Computed values

a-InGaZnO4 (6.9 OH/nm²), reaction O-H* + SiMe3(NMe2) → O-SiMe3* + HNMe2 (SiMe3(NMe2) = (dimethylamino)trimethylsilane), surface cell area 1.16 nm²; rev-vdW-DF2//r²SCAN+rVV10 (remark: not checked against measurements; one patch of a glass that a learned potential made; the slab has a lower form); reaction energy (from the separated reactants to the adsorbed products) -1.30 eV; reaction energy (from the separated reactants to the separated products) -0.82 eV; desorption energy of the gaseous product 0.48 eV
diffusion of the interstitial H in bulk diamond-cubic Si, charge state -1; hybrid DFT (HSE06) (remark: not checked against measurements; no finite-size charge correction); migration barrier 0.46 eV
TiC (space group Fm-3m), random distribution of H on the C sublattice, c = 5.8/100 per lattice site, or 12% relative to C sites only; DFT (PBEsol); density 4.90 g/cm³; volume change from the perfect crystal with as many sites (uncertain by 0.5 points or more) 0.1 %
amorphous In-Ga-Zn oxide (In:Ga:Zn = 3:2:1), O atom (bonded to 2 In and 2 Ga; 3.33 Å from the defect) at an O vacancy (charge 0; the missing O was bonded to 2 In and 1 Zn; nearest metals In at 1.6 Å, In at 2.3 Å, Ga at 2.8 Å, Zn at 2.9 Å and Ga at 3.4 Å); DFT (r2SCAN) (remark: such values missed their lab check; a learned potential made the glass); quadrupole coupling C_Q of ¹⁷O -3.01 MHz; field-gradient asymmetry η 0.88
Ru(0001)-p(2×2)-O (θ = 1/4, hcp sites), C atom (in C3H9AlN; bonded to 3 H and N; one of 3 alike) of reacted AlH3(NMe3) (split into C3H11AlN (on O and Ru) and H (on Ru)), at a coverage of 0.99/nm²; r²SCAN on r²SCAN+rVV10 geometries (remark: other products may be lower); Bader charge of C (ground state) 0.25 e; range of the initial-state C 1s shifts over the like atoms (highest less lowest) 0.18 eV
free-standing TiO2(101) thin film (rutile, P42/mnm, 6 cation layers), 2 by 1 cell, each surface having taken up 2 HF for every 50 Å²; r²SCAN+rVV10 (remark: not checked against measurements); mean cation Bader charge in cation layer 1 (counted from the surface, mean of both faces) 2.33 e; mean cation Bader charge in cation layer 2 (counted from the surface, mean of both faces) 2.35 e; mean cation Bader charge in cation layer 3 (counted from the surface, mean of both faces) 2.36 e
Mo interstitial inside the layer of free-standing monolayer 2H-MoS2; rev-vdW-DF2 (remark: the same atoms are lower as another defect; not checked against measurements); formation energy when neutral (from bcc Mo) 4.29 eV; formation energy when neutral (Mo-rich) 4.29 eV; formation energy when neutral (S-rich) 6.96 eV
pair of neutral Se and Sn atoms in vacuum, lowest-energy electronic solution found, classical scattering integral over the repulsive part of the pair potential, energy as E_CM; scalar-relativistic CCSD(T) (remark: not checked against measurements); momentum-transfer cross section (at 100 eV) 4.76 Å²; momentum-transfer cross section (at 300 eV) 3.05 Å²
amorphous In-Ga oxide (In:Ga = 1:5), Ga atom (neighbours O at 1.88, 1.93, 2.00 and 2.16 Å; H at 1.55 Å; nearest metal Ga at 2.83 Å; 1.55 Å from the defect) at an O vacancy holding two H (charge +2; as one H on metal and a hydroxyl; the missing O was bonded to 3 Ga; nearest metals Ga at 2.0 Å, Ga at 2.2 Å, Ga at 2.6 Å, Ga at 3.2 Å and Ga at 3.4 Å); HSE06 ΔSCF on r²SCAN geometries (remark: not checked against measurements; a learned potential made the glass; without the cell's charged background, about 0.2 eV higher per unit of positive charge); core-level Ga 2p binding-energy shift (relative to its element's mean in the defect-free film) -0.12 eV
Ca-Si co-doped wurtzite AlN with 8.33% Ca and 8.33% Si on the cation sites, (0001)-oriented film at 0% biaxial strain, single Al40Ca4Si4N48 special quasirandom structure, monodomain; DFT (r2SCAN) (remark: the same calculation in r2SCAN+rVV10 missed its lab check); piezoelectric constant d33,f of a clamped film (along its normal) 4.41 pm/V
pair of neutral Ru and W atoms in vacuum, lowest electronic state found, relative to the separated-atom limit; scalar-relativistic ωB97M-V (remark: not checked against measurements); interaction energy (0.35 Å apart) 10808.7 eV; interaction energy (0.4 Å apart) 7393.4 eV; interaction energy (0.45 Å apart) 5141.0 eV; interaction energy (0.5 Å apart) 3615.8 eV; interaction energy (0.6 Å apart) 1925.6 eV; interaction energy (0.7 Å apart) 1095.9 eV
the aqueous cleavage of the Si-Si bond of SiH2(OH)-Si(SiH3)3 (a cluster model of silicon) by water, 3 further explicit waters, in pure water, direct path with no adduct; ωB97M-V/C-PCM//B3LYP-D4 (remark: this method missed its lab check; the change with temperature is unreliable); log10 of the Eyring rate per bond in s⁻¹ (80 °C, in pure water) -0.8; log10 of the Eyring rate per bond in s⁻¹ (160 °C, in pure water) 0.5
Cu (space group Fm-3m), interstitial C paired with Rh substituting for Cu, supercell of 108 sites, pair distance 1.87 Å, 4 shared host neighbours, C with 5 neighbouring Cu; DFT (r2SCAN); change in the relaxation volume on pairing 0.5 Å³; largest displacement of a host atom 0.15 Å; Bader charge of Rh -0.19 e; shortest Rh-Cu distance 2.53 Å; displacement of Rh off the lattice site 0.09 Å; Bader charge of C -0.82 e
interstitial O at the asymmetric 35.4° grain boundary (1 -4 1)/(-11 -4 5) (Σ27) in bcc Mo, site ranked 2 of 87 from the most stable by a learned potential, 0.79 solute atoms per nm²; DFT (r2SCAN) (remark: the solute changed the boundary's structure); shortest O-Mo distance 2.07 Å; Bader charge of the O solute -1.25 e; Voronoi volume of the O solute 11.4 Å³
bare Mo(110) versus amorphous Si3N4 with 4.3 NH2 and 4.3 NH per nm², initial uptake of tricarbonyl(cycloheptatriene)molybdenum after the inhibitor aniline (100 Pa; a full layer wherever it stays), 10 Pa precursor partial pressure; transition-state theory on rev-vdW-DF2//r²SCAN+rVV10 (no better than guessing on published processes) (remark: this method missed its lab check on sticking probabilities; first steps on ideal surfaces, not a film's selectivity; one patch of a glass that a learned potential made; the slab has a lower form; this approach missed its lab check on selectivity; uptake on Mo(110) is rough); log10 of the uptake rate on Mo(110) over that on Si3N4 (150 °C) -9.0; log10 of the uptake rate on Mo(110) over that on Si3N4 (250 °C) -7.8; log10 of the uptake rate on Mo(110) over that on Si3N4 (350 °C) -7.6
clean tantalum (110) surface, ordered monolayer of the carboxylic acid C19H38O2 (R-COOH → RCOO* + ½ H2, R = octadecyl), 4.35 molecules/nm², 1 per cell; optB88-vdW on rev-vdW-DF2 geometries (remark: not checked against measurements; a carboxylate has bent over, and binds through its carbon too); reaction energy per molecule (from the uncoated surface and the gas, negative if favourable) -5.34 eV
H-passivated 4H-SiC(000-1) with single-bilayer steps, band of the Si-H stretch of SiH bonded to three C (one mode per cell) at the reacting site before the step SiH2(g) + H* → SiH3* (at a surface Si atom at a step's edge; with very narrow terraces), 2.6 nm² surface cell; rev-vdW-DF2; harmonic wavenumber 2065 cm-1
the aqueous cleavage of the Si-O bond of Si(OH)F2-OSiH3 (a cluster model of SiO2) by F⁻, 3 further explicit waters, etchant at 1 mol/L, associative path; PBE0-D3(BJ)/SMD//B3LYP-D4 (remark: this method missed its lab check; no saddle was found, so a constrained structure stands in for it); Gibbs energy of the first transition state relative to the separated reactants (Si-F forms, 25 °C) 29.4 kJ/mol
hydroxylated α-Al2O3(0001), with 15.3 bridging OH per nm², reaction O-H* + SiMe3(NHSiMe3) → O-SiMe3* + SiMe3(NH2) (first ligand exchange), 1.37 nm² cell; HSE06-D3(BJ)//r²SCAN+rVV10 (remark: not checked against measurements); adsorption energy before reaction (negative if bound) -0.96 eV; reaction energy (from the separated reactants to the separated products) -0.36 eV; reaction energy (from the separated reactants to the separated products, at the best site found) -0.49 eV; reaction energy (from the separated reactants to the adsorbed products, before desorption) -1.17 eV; desorption energy of the gaseous product 0.81 eV
ZrPtAl (space group P-62c), r2SCAN-relaxed structure; r²SCAN + Boltzmann transport with a constant mean free path (remark: this method missed its lab check; so anisotropic that a polycrystal's value can lie far from the mean); ordinary weak-field Hall coefficient at 295 K (negative if electron-like) (field along a) 5.23 ×10⁻¹⁰ m³/C; ordinary weak-field Hall coefficient at 295 K (negative if electron-like) (field along c) 9.67 ×10⁻¹⁰ m³/C; ordinary weak-field Hall coefficient at 295 K (negative if electron-like) (averaged over directions) 6.71 ×10⁻¹⁰ m³/C
NH2(ads) on CoSi(100), mixed Co–Si termination, supercell area of 1.17 nm²; optB88-vdW//rev-vdW-DF2 (remark: not checked against measurements; the surface itself rearranges); mean formation energy per adsorbate (8.5 per nm², against NH3(g) and H2(g)) -0.47 eV; mean formation energy per adsorbate (10.2 per nm², against NH3(g) and H2(g)) -0.40 eV; mean formation energy per adsorbate (11.1 per nm², against NH3(g) and H2(g)) -0.32 eV; mean formation energy per adsorbate (11.9 per nm², against NH3(g) and H2(g)) -0.22 eV; mean formation energy per adsorbate (15.4 per nm², against NH3(g) and H2(g)) 0.21 eV
electron-attachment-induced cleavage of vapor-phase TiCl3(OAc) into neutral TiCl2(OAc) and the atomic chlorine anion; PBE0-D3(BJ)//ωB97X-D3(BJ) (remark: not checked against measurements); thermochemical threshold energy at 0 K -0.30 eV
gas-phase dissociative electron attachment e⁻ + ZrCl3(NEtMe) → ZrCl2(NEtMe)⁻ + Cl; PBE0-D3(BJ)//ωB97X-D3(BJ) (remark: not checked against measurements); thermochemical threshold energy at 0 K 4.32 eV
the aqueous conversion of [Fe(C6H4O2)2(H2O)2]⁻ (distorted octahedral, sextet, ligand bound by 4 phenolic O) to [Fe(C6H4O2)(C6H5O2)(OH)(H2O)]⁻ (square pyramidal, sextet, ligand bound by 3 phenolic O, protonated at phenolic O), balanced by liquid water; ligand, in any protonation state: catecholate; ωB97M-V/SMD//B3LYP-D4 with no outer waters (remark: not checked against measurements); standard Gibbs energy change at 25 °C 14.4 kJ/mol